Calculated properties

rhombohedral GaScO3 (space group R32); MS2 (remark: doubtful: it includes the strain energy of another functional's geometry); enthalpy of formation -2.8 eV atom⁻¹
half-Heusler PtMnSb, (110)-oriented surface, 6.6 Å thin film; PBE; surface energy 1.0 J/m^2
trigonal NiCo2Ir (space group P3m1), Fe dopant on a Ni site (next to 6 Co and 6 Ni), Fe doping level: 25%; revPBE; average DOS within approximately ±0.4 eV of the Fermi level 1.242 states/eV per atom; spin polarization ratio near the Fermi energy -24.06 %; total spin magnetic moment of the cell 18.57 Bohr magnetons; maximum local spin moment 2.485 Bohr magnetons
rhombohedral TiSnPb2O6 (space group R3m), neutral Ti on the Pb site (site 2 of 2), 30-atom supercell, elemental reference states; r²SCAN (remark: doubtful: it includes the strain energy of another functional's geometry); formation energy E_f -0.4 eV
hexagonal WSSe (space group P-6m2), neutral S on the Se site (site 1 of 2), 36-atom supercell; PBE+D3(BJ); mean outward NN displacement Δr around the defect -0.033 Å; largest displacement magnitude among host-lattice atoms 0.033 Å
monoclinic ZrSSe (space group C2/m), 2D sheet, 1 ML; HSE06@PBE; valence band maximum below the vacuum level 6.4 eV
Ti3VCN (space group Imm2), (100) surface, 8.1 Å film; optB88-vdW; average DOS within approximately ±0.2 eV of the Fermi level 0.744 states/eV per atom
LaYCo4Au4As4 (space group Pm); PET-OMat-S (machine-learned potential); mean atomic volume 18 A^3/atom
orthorhombic Ni2GeSi (space group Pmn21), (100)-oriented surface, 8.4 Å thin film; PET-OMat-S (machine-learned potential); surface energy 1.5 J/m^2
trigonal GaAl2P3 (space group P3m1), neutral Al interstitial, 24-atom supercell; rSCAN (remark: doubtful); total spin magnetic moment of the cell 0.462 Bohr magnetons; maximum local spin moment 0.034 Bohr magnetons
Ni6CuAgAl8 (space group Cmmm); MACE-MPA-0 (machine-learned potential); polycrystalline shear modulus in the Voigt-Reuss-Hill approximation 51.62 GPa; Young's modulus (Voigt–Reuss–Hill average) 139.2 GPa; max. Γ phonon freq. (computed cell) 349.9 cm-1; formation energy referenced to the Cmmm phases of Ni3AgAl4 and Ni3CuAl4 7.315 meV atom⁻¹
Tl (space group Im-3m); RPBE; Fermi-surface average of vF 12.22 10⁵ m/s